We ran DFT-PBEsol on Ni2La2GeAs [P-6m2] and found that its lowest optical phonon at the zone centre (negative if imaginary) is 77.70 cm⁻¹, its resistivity from phonons at 300 K (in the basal plane) is 42.73 μΩ cm, its resistivity from phonons at 300 K (along c) is 446.3 μΩ cm, its electron-phonon coupling constant λ is 0.408 and its electrons' mean free path at 300 K is 4.120 nm. When Cd2SrO3 [Cmmm] (keeping the SrCu2O3 lattice) is calculated with DFT (r2SCAN), the lowest optical phonon at the zone centre (negative if imaginary) is -415.2 cm⁻¹. When CuYOTe [P4/nmm] is calculated with SevenNet-0 (machine-learned potential), the lowest optical phonon at the zone centre (negative if imaginary) is 47.91 cm⁻¹. When Ga4InP4Sb [R3m] is calculated with DFT (r2SCAN), the lowest optical phonon at the zone centre (negative if imaginary) is 39.52 cm⁻¹. We ran DFT-PBEsol on PtV3Hf2 [R-3m] (uniaxially strained by +1.5% along [0001]) and found that its lowest optical phonon at the zone centre (negative if imaginary) is 106.4 cm⁻¹. When Ga2Au2S3Se [C2] is calculated with DFT (r2SCAN), the lowest optical phonon at the zone centre (negative if imaginary) is 39.26 cm⁻¹. We ran DFT-PBEsol on AuGe2SiP4 [Fmm2] and found that its lowest optical phonon at the zone centre (negative if imaginary) is 68.72 cm⁻¹. When bismuth disulfide [C2/c] is calculated with DFT-PBEsol, the lowest optical phonon at the zone centre (negative if imaginary) is -59.85 cm⁻¹. When Mn3N [P-6m2] is calculated with DFT (r2SCAN), the lowest optical phonon at the zone centre (negative if imaginary) is 187.1 cm⁻¹. When NiZnAs [P4/nmm] is calculated with DFT-PBEsol, the lowest optical phonon at the zone centre (negative if imaginary) is 95.26 cm⁻¹, the resistivity from phonons at 300 K (in the basal plane) is 21.75 μΩ cm, the resistivity from phonons at 300 K (along c) is 19.05 μΩ cm, the electron-phonon coupling constant λ is 0.409 and the electrons' mean free path at 300 K is 5.807 nm. We ran rVV10 on P2Se [P21/m] ((001) biaxial strain, ε∥ = +1.5%, ε⊥ = 0) and found that its lowest optical phonon at the zone centre (negative if imaginary) is 57.99 cm⁻¹. We ran DFT (r2SCAN) on TiSi3C4 [P3m1] (+1.6% uniaxial strain along [0001]) and found that its lowest optical phonon at the zone centre (negative if imaginary) is 116.4 cm⁻¹, its mean lattice thermal conductivity at 300 K is 133.4 W/(m K), its lattice thermal conductivity across the c axis at 300 K is 175.0 W/(m K), its lattice thermal conductivity along the c axis at 300 K is 50.11 W/(m K) and its mean lattice thermal conductivity at 300 K with a single isotope of each element is 150.3 W/(m K). We ran DFT-PBEsol on AuYSSe [Cmm2] and found that its lowest optical phonon at the zone centre (negative if imaginary) is 23.41 cm⁻¹. When zinc gallium telluride [P-42m] is calculated with DFT (r2SCAN), the lowest optical phonon at the zone centre (negative if imaginary) is 57.97 cm⁻¹. We ran r2SCAN+D3(BJ) on downeyite (selenium dioxide) (-1% (001) biaxial strain) and found that its lowest optical phonon at the zone centre (negative if imaginary) is 47.57 cm⁻¹. We ran PET-MAD-S 1.6 (machine-learned potential) on GaInSb2 [R3m] and found that its lowest optical phonon at the zone centre (negative if imaginary) is 32.23 cm⁻¹. We ran hybrid DFT (HSE06) on SnIn2AgAu2 [P-4m2] ((001) biaxial strain, ε∥ = -2.25%, ε⊥ = 0) and found that its lowest optical phonon at the zone centre (negative if imaginary) is 41.57 cm⁻¹. We ran DFT-PBEsol on Pd7Ti [I4/mmm] (+2.4% (100) biaxial strain) and found that its lowest optical phonon at the zone centre (negative if imaginary) is 92.13 cm⁻¹. We ran HISS on NiAs-type titanium monosulfide (-2.4% (10-10) biaxial strain) and found that its lowest optical phonon at the zone centre (negative if imaginary) is 272.2 cm⁻¹. We ran DFT (r2SCAN) on PbCoRuO6 [P312] (under 6 GPa) and found that its lowest optical phonon at the zone centre (negative if imaginary) is 106.0 cm⁻¹. We ran CHGNet 0.3.0 (machine-learned potential) on iron(II) oxide [P42/mmc] (remark: not the ground state) and found that its lowest optical phonon at the zone centre (negative if imaginary) is 33.07 cm⁻¹. When FeVB2 [Amm2] (under 10 GPa) is calculated with DFT (r2SCAN), the lowest optical phonon at the zone centre (negative if imaginary) is 283.6 cm⁻¹. We ran PET-OMat-S (machine-learned potential) on NaAgAu2Se2 [C2/m] and found that its lowest optical phonon at the zone centre (negative if imaginary) is -52.69 cm⁻¹. We ran hybrid DFT (HSE06) on MnPt3Ga2 [P-3m1] (remark: not the ground state) and found that its lowest optical phonon at the zone centre (negative if imaginary) is 73.15 cm⁻¹. We ran DFT-PBEsol on TaBa2KO5 [Immm] and found that its lowest optical phonon at the zone centre (negative if imaginary) is 22.33 cm⁻¹, its mean electronic relative permittivity is 4.165 and its long-wavelength refractive index (mean over directions) is 2.041. When In2SSe2 [R-3m] is calculated with rVV10, the lowest optical phonon at the zone centre (negative if imaginary) is -118.2 cm⁻¹. When BaGeSb [P-6m2] is calculated with PET-MAD-S 1.6 (machine-learned potential), the lowest optical phonon at the zone centre (negative if imaginary) is -51.77 cm⁻¹. We ran DFT-PBEsol on GePb2 [P3m1] and found that its lowest optical phonon at the zone centre (negative if imaginary) is 12.93 cm⁻¹. We ran PET-OMat-S (machine-learned potential) on FeCo2Si [Fm-3m] (+1.5% (001) biaxial strain) and found that its lowest optical phonon at the zone centre (negative if imaginary) is 198.7 cm⁻¹. We ran MACE-MPA-0 (machine-learned potential) on scandium niobate [C2/m] (+0.8% (001) biaxial strain) and found that its lowest optical phonon at the zone centre (negative if imaginary) is 70.59 cm⁻¹. When Al2CoFe [Fm-3m] is calculated with EAM (force field), the lowest optical phonon at the zone centre (negative if imaginary) is 192.9 cm⁻¹. We ran DFT (r2SCAN) on PbCaAg2Cl6 [R3] and found that its lowest optical phonon at the zone centre (negative if imaginary) is 41.37 cm⁻¹, its mean electronic relative permittivity is 3.555, its long-wavelength refractive index (mean over directions) is 1.885 and its birefringence (extraordinary less ordinary index) is -0.020.